Compound, Symmetry, Method, Bulk modulus B [GPa]
tetragonal FeMn2Ti3, P4/mmm, MACE-MPA-0 (machine-learned potential), 175